Simulation summary

With GGA-PBEsol, we obtain for hexagonal HfSiC$_{2}$ (P6$_{3}$mc, no. 186) (under biaxial strain of +1.5% in the (10$\bar{1}$0) plane) (remark: doubtful) a mean electronic relative permittivity of 13.05 and a long-wavelength refractive index (mean over directions) of 3.613.